Computed values

B3LYP-D4/C-PCM run on the intermediate in the aqueous cleavage of the Si-Ge bond of SiH2(GeH3)-GeH3 (a cluster model of SiGe) by HF, 1 further explicit water, etchant at 1 mol/L, associative path; at this point: adduct finished: Si-Ge distance (bond to the leaving group) = 2.669 Å, Si-F distance (new bond) = 1.744 Å, angle between the new bond and the bond to the leaving group = 176 degrees
B3LYP-D4/C-PCM run on the second intermediate in the aqueous cleavage of the Si-Ge bond of SiH-Ge at a corner of a ten-atom cage cut from silicon and capped with H, as on a (111) face, with Si elsewhere (a cluster model of SiGe) by F⁻, 3 further explicit waters, etchant at 1 mol/L, associative path; at this point: with the bond broken and a new group on the center finished: Si-Ge distance (bond to the leaving group) = 3.541 Å, Si-F distance (new bond) = 1.697 Å, angle between the new bond and the bond to the leaving group = 167 degrees
B3LYP-D4/C-PCM run on fourth intermediate in the aqueous cleavage of the Si-Ge bond of Si(OH)F2-GeH3 (a cluster model of SiGe) by HF2⁻, 3 further explicit waters, etchant at 1 mol/L, associative path; at this point: with the bond broken and a new group on the center finished: Si-Ge distance (bond to the leaving group) = 5.527 Å
B3LYP-D4/C-PCM run on TS2 for Si–Ge bond cleavage in Si(OH)3-GeH3 (SiGe cluster model) by aqueous NH2O⁻, 3 further explicit waters, etchant at 1 mol/L, associative path; at this point: Si-Ge breaks finished: Si-Ge distance (bond to the leaving group) = 3.029 Å, magnitude of the imaginary frequency = 110 cm-1
B3LYP-D4/C-PCM run on TS2 for Si–Ge bond cleavage in SiF3-Ge(GeH3)3 (SiGe cluster model) by aqueous HF2⁻, 3 further explicit waters, etchant at 1 mol/L, associative path; at this point: Si-F forms and H transfer finished: Si-Ge distance (bond to the leaving group) = 2.422 Å, magnitude of the imaginary frequency = 103 cm-1, Si-F distance (forming bond) = 2.423 Å, angle between the forming bond and the bond to the leaving group = 82 degrees
B3LYP-D4/C-PCM run on Int-2 in the breaking of the silicon–germanium bond of SiH(OH)2–GeH3 (cluster model for SiGe) by aqueous OH⁻ with N(CH3)4⁺, 3 further explicit waters, etchant at 1 mol/L, its parts already together, associative path; at this point: with the bond broken and a new group on the center finished: Si-Ge distance (bond to the leaving group) = 4.341 Å
B3LYP-D4/C-PCM run on first intermediate in the cleavage of the Si–Ge bond of the SiGe cluster model SiH(GeH3)(OH)-GeH3 by NH2O⁻ in water, 3 further explicit waters, etchant at 1 mol/L, associative path; at this point: adduct finished: Si-Ge distance (bond to the leaving group) = 2.410 Å
B3LYP-D4/C-PCM run on second TS in the oxidation of the Si-Ge linkage of the SiH(GeH3)2-GeH3 SiGe cluster by anionic ClO⁻ in aqueous solution, 3 further explicit waters, etchant at 1 mol/L, multistep oxidation; at this point: Ge-O forms, Si-Ge breaks and O-Cl breaks finished: Si-Ge distance (bond to the leaving group) = 2.474 Å, magnitude of the imaginary frequency = 300 cm-1
B3LYP-D4/C-PCM run on first intermediate in the aqueous oxidation of the Si-Ge bond of SiH2(OH)-GeH3 (a cluster model of SiGe) by peracetic acid with HF, 3 further explicit waters, etchant at 1 mol/L, its parts already together, multistep oxidation; at this point: adduct finished: Si-Ge distance (bond to the leaving group) = 2.389 Å, Si-F distance (new bond) = 1.708 Å, angle between the new bond and the bond to the leaving group = 100 degrees
B3LYP-D4/C-PCM run on first intermediate species in the splitting of the Si–Ge linkage of Si(OH)2F–GeH3 (a molecular cluster model of SiGe) by HF attack in water, 3 further explicit waters, etchant at 1 mol/L, associative path; at this point: adduct finished: Si-Ge distance (bond to the leaving group) = 2.394 Å
B3LYP-D4/C-PCM run on first saddle point along the Si–Ge bond-breaking path for Si(GeH3)(SiH3)(OH)-GeH3 (SiGe cluster model) + H2O in the aqueous phase, 3 further explicit waters, in pure water, direct path with no adduct; at this point: Si-O forms, Si-Ge breaks and 2 H transfers finished: Si-Ge distance (bond to the leaving group) = 2.880 Å, magnitude of the imaginary frequency = 150 cm-1, Si-O distance (forming bond) = 1.774 Å, angle between the forming bond and the bond to the leaving group = 175 degrees